Simulation summary

Compound	Space group	System	Functional	Remark	Result	experiment
rock salt ScS	-	-	BLYP	-	DOS near E_F (about ±0.2 eV) 0.606 states/eV per atom; mean Fermi speed 6.494 10⁵ m/s	-
WMoO6	Pmc21	sheet, 2 layers	rVV10	-	cleavage energy 0.47 J/m²	-
α-Sn	Fd-3m	(001) surface, 19.9 Å film, hydrogen-capped	LDA	doubtful	DOS near E_F (about ±0.2 eV) 0.031 states/eV per atom	-
(100)-oriented tetragonal TaWMo surface	I4mm	film 9.5 angstroms in thickness	LDA	-	work function Φ 4.47 eV	-
tetragonal CoNiAl2	P4/mmm	-	MEAM (force field)	-	mean atomic volume 11.8 Å^3/atom	-
tetragonal AlHf2VO8	I-4	neutral vacant Hf site (Va_Hf) (site 1 of 2), simulation box of 24 atoms	PBE	-	total spin moment per cell 4 Bohr magnetons; max. atomic spin moment m_s 0.591 Bohr magnetons	-
A15 Nb3Pt	-	-	r2SCAN+rVV10	doubtful	DOS near E_F (about ±0.4 eV) 0.994 states/eV per atom	-
bcc V	-	neutral lattice vacancy (Va_V), simulation box of 32 atoms	PBE	-	DOS near E_F (about ±0.4 eV) 1.534 states/eV per atom	-
orthorhombic Zn5S3SeTe	Imm2	neutral Se antisite on the S site (Se_S) (site 2 of 3), relative to the pure elements, supercell of 30 atoms	PBEsol	-	formation energy E_f 0.29 eV	-
triclinic GaSc2InN4	P1	-	revPBE	doubtful: it includes the strain energy of another functional's geometry	E_f -0.74 eV atom⁻¹	-
tetragonal Sn3Si	P-4m2	-	PBE	-	mean atomic volume 32.1 Å^3/atom	-
Sn2STe	Cm	(010) surface, 8.5 Å film	LDA	-	ionisation energy 4.65 eV	-
trigonal PtAsBr	P3m1	isolated sheet, 1-layer-thick film	PBE+D3(BJ)	-	avg. NN distance r_NN 2.549 Å; height difference Δz between the highest and lowest atoms 3.084 Å; lattice constant a 3.589 Å	-
trigonal NbWSe2Te2	P3m1	neutral Te antisite on the Se site (Te_Se) (next to 3 Nb), relative to the pure elements, supercell of 24 atoms	PBEsol	doubtful: it includes the strain energy of another functional's geometry	formation energy E_f 0.91 eV	-
monoclinic SnHgSe2	Cm	isolated sheet, N = 4 layers	PBE+D3	-	hole conductivity effective mass (directional harmonic mean) 0.707 m₀	-
HfSSe	C2/m	-	r2SCAN+D3(BJ)	-	hole conductivity effective mass (directional harmonic mean) 0.282 m₀	-
monoclinic SnGe7Se5Te2S	Pm	-	LDA	doubtful: it includes the strain energy of another functional's geometry	E_f -0.18 eV atom⁻¹	-
hexagonal MnNiP	P-62m	S incorporated on the P sublattice (S_P) (next to 6 Mn and 3 Ni), 1 out of 9	PBEsol	-	substitutional energy 1.03 eV	-
3R-MoTe2	R3m	sheet, 2 layers	rev-vdW-DF2	doubtful	ionisation energy 5.01 eV	MoTe2 (P63/mmc): ionisation energy = 4.9 eV ((0001) face, photoemission)
AgIn	P3m1	(11-20) surface, 4.7 Å film	LDA	doubtful: it includes the strain energy of another functional's geometry	surface energy 0.76 J/m²	-
(100)-oriented tetragonal Sr2HfTiO6 surface	I4/m	film 8.4 angstroms in thickness	PBE	-	EA 3.19 eV	-
rhombohedral MgCdSn2O6	R3	-	r2SCANh	-	calculated max. energy gap near E_F 3.203 eV; calculated gap between the highest occupied and lowest unoccupied levels 3.203 eV	-
HfZrO4	P21/c	(001) surface, 10.8 Å film	PBE	-	ionisation energy 6.50 eV	-
orthorhombic LiZn	Cmmm	-	PBEsol	-	DOS near E_F (about ±0.4 eV) 0.304 states/eV per atom; isotropically averaged Drude plasma energy 7.284 eV; ⟨ρλ⟩ (orientational average) 9.389 10⁻¹⁶ Ω m²	-